formula	space group	functional	result
ZnAl2(SeO3)4	Pc	r²SCAN	hole mass 11° off the a-axis 7.8 m₀; mh* (11° from c*) 14 m₀; effective mass of holes in the b direction 15 m₀
LaGdS3	Pnma	r²SCAN	effective mass of holes in the b direction 1.1 m₀; hole effective mass along [100] 1.2 m₀; effective hole mass along the crystallographic c axis 1.5 m₀
tetragonal AgIO4	I41/a, No. 88	r²SCAN	valence-band hole effective mass within the ab plane 2.7 m₀; effective hole mass along the crystallographic c axis 10 m₀
trigonal CdF6MnPb	P-31c, No. 163	r2SCAN+U	valence-band hole effective mass within the ab plane 2.7 m₀; effective hole mass along the crystallographic c axis 2.6 m₀
UO2F2	R-3m	r2SCAN+rVV10	valence-band hole effective mass within the ab plane 5.3 m₀; effective hole mass along the crystallographic c axis 3.3 m₀
PbCrOsO6	P312	r²SCAN	valence-band hole effective mass within the ab plane 7.5 m₀; effective hole mass along the crystallographic c axis 35 m₀
RbNdP4O12	C2/c	r²SCAN	mh* (4° from c) 4.3 m₀; m* of holes at 4° from the normal to (100) 38 m₀; effective mass of holes in the b direction 43 m₀
PbIn2NpBr8	P2/m	r2SCAN+rVV10	mh* (18° from c*) 0.72 m₀; effective mass of holes in the b direction 1.6 m₀; hole mass 18° off the a-axis 2.3 m₀
KSr(NH2)3	P21/c	r²SCAN	mh* (2° from c) 1.0 m₀; effective mass of holes in the b direction 4.3 m₀; m* of holes at 2° from the normal to (100) 12 m₀
monoclinic Ba2O6PbTe	C2/m, No. 12	r²SCAN	mh* (4° from c) 0.66 m₀; effective mass of holes in the b direction 0.68 m₀; m* of holes at 4° from the normal to (100) 2.5 m₀
rhombohedral Cr3K3O8Ti	R-3m, No. 166	r2SCAN+U	valence-band hole effective mass within the ab plane 4.6 m₀
tetragonal Gd2NiO4	I4/mmm, No. 139	r2SCAN+U	valence-band hole effective mass within the ab plane 0.65 m₀
rhombohedral O8S2SnTl	R-3, No. 148	r²SCAN	valence-band hole effective mass within the ab plane 21 m₀
Mg3VI8	R-3m	r2SCAN+U+rVV10	valence-band hole effective mass within the ab plane 9.9 m₀; effective hole mass along the crystallographic c axis 14 m₀
monoclinic AgCl8Na2Pa	P2/m, No. 10	r2SCAN+rVV10	[101] hole mass 1.1 m₀; effective mass of holes in the b direction 2.1 m₀
In5AtBr4	C2/m	r2SCAN+rVV10	hole mass 10° off the a-axis 0.18 m₀; effective mass of holes in the b direction 0.25 m₀; mh* (10° from c*) 3.2 m₀